DFT results

WMo2 [Fmmm, no. 69], (001) facet, t_film = 20.2 Å / rev-vdW-DF2 / near-Fermi-level density of states (DOS, window half-width ≈ 0.2 eV) 0.746 states/eV per atom
anti-CdI2-type dititanium monoxide [P-3m1, no. 164], (11-20) facet, t_film = 6.0 Å / DFT-PBE / work function φ 3.2 eV
Co2PtPdSi2 [P-4m2] / WC / near-Fermi-level density of states (DOS, window half-width ≈ 0.4 eV) 0.535 states/eV per atom
elpasolite cesium sodium scandium chloride, La at the Sc position, sublattice concentration 1/4 / DFT-PBEsol / unit-cell edge length a 10.55 Å / ⟨dNN⟩ (dopant site, 6-fold coordination) 2.707 Å / relative change in volume per atom 4.324 %
ordered AlP0.5As0.5 [P-4m2, no. 115], Se at the As position, sublattice concentration 1/8 / LAK / computed largest gap near EF 1.854 eV / computed energy gap between occupied and unoccupied states 0.000 eV
disilicon dinitride oxide [Cmc2_1, no. 36], (010) facet, t_film = 8.2 Å / MACE-MPA-0 (machine-learned potential) / surface energy 2.0 J m-2
LiAlSi [P4/nmm, no. 129] / DFT-r2SCAN / near-Fermi-level density of states (DOS, window half-width ≈ 0.4 eV) 0.123 states/eV per atom
ordered In0.5Ga0.5Sb, thin (11-20)-oriented layer, t ≈ 9 Å, outermost Sb atoms replaced with As / DFT-PBE / electron affinity 3.8 eV
CoPd3Ni2 [C2/m, no. 12], (100) facet, t_film = 12.8 Å / DFT (LDA) / magnetization M 0.7 μB/atom
GaInO3 [R-3], (10-11) surface, 8.6 Å film / r2SCAN+D3(BJ) / surface energy 2.0 J m-2
In2NP [P3m1, no. 156], (11-20) facet, t_film = 5.8 Å / DFT-PBE / surface energy 0.5 J m-2
YCoGa5 [P4/mmm, no. 123], Fe at the Co position, sublattice concentration 1/4 / DFT-PBE / near-Fermi-level density of states (DOS, window half-width ≈ 0.4 eV) 0.359 states/eV per atom
Ag6In8BiSb [Cm, no. 8] / DFT-PBEsol / formation enthalpy 0.0 eV per atom
SnPtSe4 [P2/m, no. 10], two-dimensional (2D) nanosheet, 2L / rVV10 / cleavage energy 0.5 J m-2
SrAuSi3 [I4mm, no. 107], (100) facet, t_film = 4.5 Å / DFT-r2SCAN (remark: doubtful) / near-Fermi-level density of states (DOS, window half-width ≈ 0.2 eV) 0.463 states/eV per atom
ordered Sn0.25Ge0.75 [P6_3mc, no. 186] / TPSS / near-Fermi-level density of states (DOS, window half-width ≈ 0.4 eV) 0.095 states/eV per atom
Pb2HfTiO6 [Amm2, no. 38], neutral Hf antisite on the Pb site, cell size N_atoms = 30 / DFT-r2SCAN (remark: doubtful: the moment doesn't fit the electron count, so bands are partly filled on this k-mesh) / net spin magnetization integrated over the cell 1.2 μB / largest on-site spin moment 0.537 μB
tetragonal barium titanium oxide, neutral missing Ti atom, 30-atom simulation cell, -2.4% equibiaxial strain parallel to (001) / DFT-PBE / average outward movement of the atoms coordinating the defect site 0.228 Å / maximum atomic displacement in the host lattice 0.583 Å
BiSbSeTe2 [P1, no. 1], Pb at the Bi position (next to 4 Se and 2 Te), sublattice concentration 1/6 / optB86b-vdW (remark: doubtful: it includes the strain energy of another functional's geometry) / substitution energy 0.0 eV
BaAl4 [I4/mmm, no. 139], (100) facet, t_film = 9.0 Å / PBEsol+D3(BJ) / near-Fermi-level density of states (DOS, window half-width ≈ 0.2 eV) 0.487 states/eV per atom
ordered MgSe0.75Te0.25 [Cm, no. 8], (010) facet, t_film = 4.3 Å / HSE06+D3(BJ) / electron affinity 2.9 eV
cubic indium sesquioxide, neutral interstitial H, 40-atom simulation cell, In-rich chemical potentials / DFT-PBEsol (remark: doubtful) / formation enthalpy 0.1 eV
Li2ZnSi2O6 [P2, no. 3] / DFT-PBE / computed VBM–CBM gap 4.0 eV
AgCuNiSn [F-43m, no. 216], Bi at the Sn position, sublattice concentration 1/8 / DFT-PBEsol / unit-cell edge length a 6.189 Å / ⟨dNN⟩ (dopant site, 8-fold coordination) 2.746 Å / relative change in volume per atom 1.191 %
Ga4Se3S, Pb substituting for Ga (site 4 of 4) in a sheet, 1 in 16 / DFT-PBEsol (remark: doubtful) / substitution energy 1.8 eV
MoGeSi [I4mm, no. 107] / PET-OMAD-S (machine-learned potential) / polycrystalline shear modulus in the Voigt-Reuss-Hill approximation 141.8 GPa / Hill-averaged Young's modulus 339.2 GPa / single-crystal elastic constant C11 338.9 GPa / single-crystal elastic constant C12 109.5 GPa / single-crystal elastic constant C13 91.73 GPa / single-crystal elastic constant C33 412.1 GPa
zirconium nitride fluoride [F-43m, no. 216], (110) facet, t_film = 9.1 Å / DFT-HSE06 / computed minimum direct energy gap 4.231 eV
TaNbVN3 [P3m1], neutral Ta vacancy, 24-atom cell / DFT-PBE / average outward movement of the atoms coordinating the defect site 0.072 Å / maximum atomic displacement in the host lattice 0.114 Å
AgSiF6 [P-1, no. 2] / PBE+D3(BJ) / near-Fermi-level density of states (DOS, window half-width ≈ 0.2 eV) 0.687 states/eV per atom
Ag2Cd [Immm, no. 71], (001) facet, t_film = 4.5 Å / optB88-vdW / work function φ 4.5 eV
CoPtSi2 [P2_1, no. 4], (001) facet, t_film = 14.1 Å / DFT-PBEsol / work function φ 5.0 eV
IrPd [P4/mmm, no. 123] / DFT (LDA) / volume 14 Å³ per atom